Computed values

Crystal & Space group & Case & Method & Remark & Result \\
\hline
2H-tungsten diselenide & P6$_{3}$/mmc, hexagonal & $\mathrm{As_{W}}$ defect & r2SCAN+rVV10 & this charge state isn't settled & distance from the As atom to its nearest neighbour, Se (charge -2) 2.53 Å; displacement of the As atom from the lattice site (charge -2) 0.56 Å \\
gamma-indium monoselenide & R3m, rhombohedral & $\mathrm{As_{i}}$ defect & HSE06 & - & distance from the As atom to its nearest neighbour, Se (charge +1) 2.45 Å; distance from the As atom to its nearest neighbour, In (charge 0) 2.53 Å; distance from the As atom to its nearest neighbour, In (charge -1) 2.51 Å \\